Calculated properties

Calculations on MgGeP2 (space group I-42d) (temperature: 300, bands: hse06, carriers: holes, doping: 19) with perturbation theory (r2SCAN) yield a high-frequency dielectric constant used as input to AMSET of 8.4.
Calculations on Bi2In4Se9 (space group No. 165) with perturbation theory (r2SCAN) yield a high-frequency dielectric constant used as input to AMSET of 12.0.
Calculations on PbZrO3 (PZO) (space group No. 148) with perturbation theory (r2SCAN) yield a high-frequency dielectric constant used as input to AMSET of 4.8.
With perturbation theory (r2SCAN), we obtain for BaAu2SnS4 (space group No. 23) a high-frequency dielectric constant used as input to AMSET of 6.3.
With perturbation theory (r2SCAN), we obtain for SrTa8O14 (space group No. 55) a high-frequency dielectric constant used as input to AMSET of 8.6.
With perturbation theory (r2SCAN), we obtain for LiCuIn2Te4 (space group I-4) a high-frequency dielectric constant used as input to AMSET of 8.8.